compound	symmetry	method	result
ordered Cs₀.₇₅Li₀.₂₅Sn	Cmcm	r²SCAN	mean Bader effective charge Q_B of Cs 0.71 e; mean Bader effective charge Q_B of Li 0.87 e; mean Bader effective charge Q_B of Sn -0.75 e
C₁₁H₁₁BrN₂O₂	P2₁	r2SCAN+rVV10	mean Bader effective charge Q_B of C 0.33 e; mean Bader effective charge Q_B of H 0.15 e; mean Bader effective charge Q_B of O -1.27 e; mean Bader effective charge Q_B of N -1.30 e; mean Bader effective charge Q_B of Br -0.10 e
ScPtSi₃	Cmmm	r²SCAN	mean Bader effective charge Q_B of Sc 1.62 e; mean Bader effective charge Q_B of Pt -2.71 e; mean Bader effective charge Q_B of Si 0.36 e
Ti₂Co₂Sn	R3̄m	r²SCAN	mean Bader effective charge Q_B of Ti 1.10 e; mean Bader effective charge Q_B of Co -0.83 e; mean Bader effective charge Q_B of Sn -0.54 e
CuNiInF₆	P3̄1c	r2SCAN+U	mean Bader effective charge Q_B of Cu 0.91 e; mean Bader effective charge Q_B of Ni 1.46 e; mean Bader effective charge Q_B of In 2.16 e; mean Bader effective charge Q_B of F -0.75 e
Ba₃In₈Al₃	C2/m	r²SCAN	mean Bader effective charge Q_B of Ba 1.17 e; mean Bader effective charge Q_B of In -0.47 e; mean Bader effective charge Q_B of Al 0.08 e
ErFe2Si2	I4/mmm	r²SCAN	mean Bader effective charge Q_B of Er 1.60 e; mean Bader effective charge Q_B of Fe 0.04 e; mean Bader effective charge Q_B of Si -0.84 e
YAu₂Te₃	C2/m	r2SCAN+rVV10	mean Bader effective charge Q_B of Y 1.80 e; mean Bader effective charge Q_B of Au -0.34 e; mean Bader effective charge Q_B of Te -0.37 e
MgGa	C2/m	r²SCAN	mean Bader effective charge Q_B of Mg 1.51 e; mean Bader effective charge Q_B of Ga -1.51 e
Au₇Sb₃	Immm	r²SCAN	mean Bader effective charge Q_B of Au -0.29 e; mean Bader effective charge Q_B of Sb 0.68 e
Sc₃Pt₂Ga₃	P6̄2m	r²SCAN	mean Bader effective charge Q_B of Sc 1.61 e; mean Bader effective charge Q_B of Pt -1.77 e; mean Bader effective charge Q_B of Ga -0.43 e
Am(NO₃)(SO₄)·3H₂O	P2₁/m	r2SCAN+rVV10	mean Bader effective charge Q_B of N 0.90 e; mean Bader effective charge Q_B of H 0.64 e; mean Bader effective charge Q_B of Am 2.29 e; mean Bader effective charge Q_B of S 4.08 e; mean Bader effective charge Q_B of O -1.11 e
Cu₂ZnAlS₄	I4̄2m	r²SCAN	mean Bader effective charge Q_B of Cu 0.62 e; mean Bader effective charge Q_B of Zn 0.95 e; mean Bader effective charge Q_B of Al 2.33 e; mean Bader effective charge Q_B of S -1.13 e
Gd3Co	Pnma	r²SCAN	mean Bader effective charge Q_B of Gd 0.67 e; mean Bader effective charge Q_B of Co -2.00 e
Ta2Au	I4/mmm	r²SCAN	mean Bader effective charge Q_B of Ta 0.49 e; mean Bader effective charge Q_B of Au -0.98 e
Sr₂MgRh₄Bi₃	P4̄m2	r²SCAN	mean Bader effective charge Q_B of Sr 1.40 e; mean Bader effective charge Q_B of Mg 1.50 e; mean Bader effective charge Q_B of Rh -0.98 e; mean Bader effective charge Q_B of Bi -0.13 e
EuPdSbO₆	P3̄1c	r²SCAN	mean Bader effective charge Q_B of Eu 2.21 e; mean Bader effective charge Q_B of Pd 1.54 e; mean Bader effective charge Q_B of Sb 3.04 e; mean Bader effective charge Q_B of O -1.13 e
Nb₅V₅Ge₆	Amm2	r²SCAN	mean Bader effective charge Q_B of Nb 0.75 e; mean Bader effective charge Q_B of V 0.79 e; mean Bader effective charge Q_B of Ge -1.29 e
ordered Ta₀.₅Nb₂.₅W	I4/mmm	r²SCAN	mean Bader effective charge Q_B of Ta -0.15 e; mean Bader effective charge Q_B of Nb 0.33 e; mean Bader effective charge Q_B of W -0.76 e
AgZnAsS₃	Cc	r²SCAN	mean Bader effective charge Q_B of Ag 0.45 e; mean Bader effective charge Q_B of Zn 0.96 e; mean Bader effective charge Q_B of As 0.90 e; mean Bader effective charge Q_B of S -0.77 e
Li₆Hf₂O₇	C2/c	r²SCAN	mean Bader effective charge Q_B of Li 0.89 e; mean Bader effective charge Q_B of Hf 2.66 e; mean Bader effective charge Q_B of O -1.52 e
Ta3Ru4Sn	Pmmm	r²SCAN	mean Bader effective charge Q_B of Ta 1.25 e; mean Bader effective charge Q_B of Ru -1.04 e; mean Bader effective charge Q_B of Sn 0.41 e
La₂RuSi₂	C2/m	r²SCAN	mean Bader effective charge Q_B of La 1.27 e; mean Bader effective charge Q_B of Ru -1.13 e; mean Bader effective charge Q_B of Si -0.71 e
Na₂ZnNiF₆	P2₁/c	r2SCAN+U	mean Bader effective charge Q_B of Na 0.91 e; mean Bader effective charge Q_B of Zn 1.51 e; mean Bader effective charge Q_B of Ni 1.49 e; mean Bader effective charge Q_B of F -0.80 e